Computed values

- K5AuO2Se (P4/mmm, No. 123): BLYP (remark: doubtful) electron effective mass 0.57 electron masses
- SbInSe3 (R3c): DFT (r2SCAN) electron effective mass 2.52 electron masses
- InHgF3 (Pm-3m): DFT-LDA electron effective mass 0.71 electron masses
- NaICl (P1, No. 1): DFT (PBEsol) (remark: doubtful) electron effective mass 0.72 electron masses
- RbNaLi2Te2 (P4mm, No. 99): optB88-vdW electron effective mass 0.25 electron masses
- Ag2NaTa3O9 (P-3m1, No. 164): DFT (PBEsol) (remark: doubtful) electron effective mass 0.41 electron masses
- Mg2Zn2STe3 (Pmm2, No. 25): DFT (PBEsol) electron effective mass 0.15 electron masses
- AgGaGeSeS3 (P1): DFT-LDA electron effective mass 0.22 electron masses
- CdAlBiTe (R3m, No. 160): DFT-LDA (remark: doubtful: the gap is so narrow that the bands may be inverted) electron effective mass 0.02 electron masses
- Fr2LuAgI3Br3 (Fmm2): DFT (PBEsol) electron effective mass 0.23 electron masses
- Sc2InY2N5 (C2/m, No. 12): HISS electron effective mass 0.37 electron masses
- Cd2Mg3ZnS6 (Cm, No. 8): GAM electron effective mass 0.23 electron masses
- GaAl2As2Bi (I-4m2, No. 119): HLE17 electron effective mass 0.03 electron masses
- Rh2SbAsSe2 (P21): DFT (PBEsol) electron effective mass 0.40 electron masses
- Cs4IF3 (Pm-3m, No. 221): DFT (r2SCAN) electron effective mass 0.46 electron masses
- ScTaN2O (Ima2, No. 46): WC electron effective mass 0.44 electron masses
- ScInAl2N4 (C2/m, No. 12): HISS electron effective mass 0.54 electron masses
- VS2IBr (P-1, No. 2): r2SCAN+D3(BJ)-ATM electron effective mass 1.54 electron masses
- MgZn2Hg3S5Se (Cm): MVS electron effective mass 0.18 electron masses
- YSc2Al3N6 (P-3m1, No. 164): DFT (r2SCAN) electron effective mass 0.37 electron masses
- MgGeN2 (I-42d): DFT (PBEsol) electron effective mass 0.23 electron masses
- BiAg2GaS4 (I-4, No. 82): r2SCAN+D3(BJ)-ATM (remark: doubtful) electron effective mass 0.71 electron masses
- BaPdO3 (P6322, No. 182): DFT (PBEsol) (remark: doubtful) electron effective mass 1.87 electron masses
- As4SeS (P-1, No. 2): r2SCAN+rVV10 (remark: doubtful: the gap is so narrow that the bands may be inverted) electron effective mass 0.18 electron masses